Simulation summary

S diffusing along the Σ11 (113)[1-10] STGB of fcc Rh | DFT-PBEsol (remark: the same calculation in r2SCAN missed its lab check) | segregation energy relative to the most stable site in bulk Rh (negative = favourable) -0.68 eV